Simulation summary

## Co<sub>6</sub>Al<sub>19</sub> (space group C2/m, monoclinic)
r2SCAN results
formation energy: -0.34 eV per atom

## Co<sub>3</sub>Ni(0001) (space group P6<sub>3</sub>/mmc, hexagonal)
r2SCAN results
adsorption energy of whole H2O in r2SCAN: -0.34 eV

## Zn<sub>8</sub>InTi<sub>7</sub>F<sub>48</sub> (space group R-3, rhombohedral)
r²SCAN0 results
remark: the magnetic order is undecided
largest atomic moment: 0.09 μB
magnetisation: 0.01 T

## AgAsS<sub>2</sub>(01-12) (space group R-3, rhombohedral)
r2SCAN results
surface energy: 0.22 J/m²

## LiLa2FeO6 (space group R-3)
r²SCAN+U results
shear modulus: 65 GPa
Young's modulus: 168 GPa

## wurtzite MgTe (space group P6<sub>3</sub>mc, hexagonal)
an optimally tuned hybrid with spin-orbit coupling results
calculated band gap: 3.98 eV
experiment: band gap 3.49 eV (β, wurtzite, direct)

## Zr<sub>3</sub>Fe<sub>4</sub>Si<sub>4</sub>(121) (space group Immm, orthorhombic)
r2SCAN results
surface energy: 1.88 J/m²

## MnFeAs(11-21) (space group P-62m, hexagonal)
r2SCAN results
adsorption energy of O by r2SCAN: -0.98 eV
adsorption energy of N by r2SCAN: -0.36 eV
adsorption energy of N less that of O by r2SCAN: 0.619 eV

## Ti<sub>2</sub>Si(101) (space group I4/mcm, tetragonal), sites: 1
RPA, on RPBE's structures results
adsorption energy of S in the RPA: -3.40 eV

## La8V7MoO32 (space group P1)
HSE06 results
formation energy: -3.07 eV per atom

## Zr3Al3N (space group Fd-3m)
r2SCAN results
formation energy: -0.94 eV per atom

## InGa3O6 (space group P-1)
r²SCAN+rVV10 results
formation energy: -2.08 eV per atom

## InSn<sub>4</sub>Bi(10-1) (space group C2/m, monoclinic)
RPBE results
remark: perhaps lowered by a distortion
surface energy: 0.15 J/m²

## Mn<sub>2</sub>B<sub>3</sub> (space group Cmcm, orthorhombic)
r2SCAN results
volume: 8.2 Å³ per atom

## Sr<sub>3</sub>Pd<sub>4</sub>Sb<sub>4</sub> (space group Immm, orthorhombic)
r²SCAN+rVV10 results
volume: 25.2 Å³ per atom

## B2 OsAl
r²SCAN+rVV10 results
shear modulus: 137 GPa
Young's modulus: 350 GPa

## Ba<sub>2</sub>NiReO<sub>6</sub> (space group Fm-3m, cubic), neutral O monovacancy (V<sub>O</sub>), O-rich regime
r2SCAN results
formation energy: 4.70 eV

## AsTe16Se7O56 (space group Cm), (20-1) surface
r²SCAN+rVV10 results
surface energy: 0.38 J/m²

## Li<sub>5</sub>Bi (space group P-3m1, trigonal)
r2SCAN results
shear modulus: 24 GPa
Young's modulus: 53 GPa

## Ag2CuPO4 (space group P1)
r2SCAN results
formation energy: -1.25 eV per atom

## Ca<sub>7</sub>AlRu<sub>16</sub>O<sub>48</sub>(111) (space group Cm, monoclinic)
r2SCAN results
remark: may be polar
surface energy: 0.89 J/m²

## Hf<sub>2</sub>ZnSb<sub>3</sub>(111) (space group P-4m2, tetragonal)
r2SCAN results
work function: 4.47 eV

## Ag2HgGeTe4 (space group I-42m), neutral Ag vacancy
r²SCAN+rVV10 results
change of the net moment by a vacancy: 0.00 μB

## Sc<sub>3</sub>SiS<sub>2</sub> (space group P-3m1, trigonal)
r2SCAN results
net magnetic moment: 0.00 μB per atom